Task: estimate the r2SCAN result for one S atom captured by the Sc monovacancy in cubic ScAl [Pm-3m] (remark: not checked against measurements).
Answer: common logarithm of the vacancy content per matrix atom that puts half of the S in S–vacancy complexes at 100 °C -8.5, common logarithm of the vacancy content per matrix atom that puts half of the S in S–vacancy complexes at 400 °C -5.4 and common logarithm of the vacancy content per matrix atom that puts half of the S in S–vacancy complexes at 800 °C -3.9

Q: What does r2SCAN+rVV10 give for the reaction AsH2C(CH3)3(g) → AsHC(CH3)3* + H* (dissociative adsorption; AsHC(CH3)3 goes to the In atom and H to the Sb atom) at two bonded surface atoms (bare In and bare Sb) on clean InSb(110) (1.80 nm² cell)?
A: The new As-In bond length in the product is 2.64 Å and the new H-Sb bond length in the product is 1.71 Å.

Q: What does RPBE molecular dynamics give for one impact of a neutral 25 eV Ar atom on partially Cl-substituted H–Si(111), one H per top Si atom before 5.2 H→Cl exchanges per nm² (impinging normally, impact parameters 1.16 Å (Cl, 2.0 Å above the top) and 1.16 Å (Si, 0.1 Å below the top), slab 0 K) (remark: not checked against measurements; one trajectory, not a mean)?
A: The max. Ar depth relative to the highest host atom (positive below, negative above) is -0.94 Å and the maximum recoil energy of any slab atom is 8.02 eV.

Task: estimate the r2SCAN on r2SCAN+rVV10 geometries result for a surface W atom (bonded to 10 W, and to C of the adsorbate; level with the adsorbate-free surface's top heavy atom; one of 3 alike) beside reacted CF2 (split into CF (on W) and F (on W)) on uncovered (110) face of tungsten (coverage 0.88 × 10¹⁴ cm⁻²) (remark: other products may be lower).
Answer: Bader charge on W in the ground state 0.27 e, atoms-in-molecules (AIM) charge on W with the core vacancy present and its charge counted -0.33 e and spread of the W 4f7/2 initial-state shifts across like atoms (highest minus lowest) 0.23 eV